Calculated properties

## Hg<sub>3</sub>Se<sub>2</sub>Te in C2
DFT-r2SCAN results
atomic volume: 29.7 A^3/atom

## Sc<sub>2</sub>NiAs in Amm2
DFT-PBEsol results
atomic volume: 17.2 A^3/atom